Calculated properties

Compound & Case & Functional & Remark & (2+/1+) double donor level above the valence band [eV] & (1+/0) donor level above the valence band [eV] \\
\hline
4H-SiC & O incorporated on the C sublattice (O_C), Wyckoff 2b site, 4-fold coordinated by Si, mean neighbour distance 1.88 Å & G₀W₀@r²SCAN + r²SCAN relaxation energies & the host's gap may be too narrow; not converged with the cell's size; not checked against measurements & 2.27 & 2.68 \\